Simulation summary

GGA-PBE predicts that Ga$_2$AlP$_3$ in No. 36 (Cmc21 chemical order, 33% hetero-pairs) has an energy relative to the Cmc21 order with 44% unlike pairs of -0.413 meV/atom.